Simulation summary

MACE-MPA-0 (machine-learned potential) run on tetragonal Zn2CuZr3 [P4/mmm] finished: K0 = 103 GPa
Stillinger-Weber (force field) run on tetragonal Hg4SSe2Te [I-42m] finished: K0 = 53 GPa
PET-MAD-S 1.6 (machine-learned potential) run on trigonal RhNaRb2Br6 [P-3m1] finished: K0 = 11 GPa
SevenNet-0 (machine-learned potential) run on Pb2HgSSe2 [P3m1] finished: K0 = 27 GPa
DFT-PBEsol run on tetragonal ZnLiCsTe2 [I-4m2] finished: K0 = 23 GPa
SevenNet-l3i5 (machine-learned potential) run on orthorhombic ZnPtZr [Cmcm] finished: K0 = 130 GPa
EAM (force field) run on Zr2CoNi [P21/m] (remark: doubtful: it relaxed to a cell whose proportions differ from the given one's by over 8%) finished: K0 = 129 GPa
DFT-PBEsol run on ZrV3B4 [Pmm2] finished: K0 = 245 GPa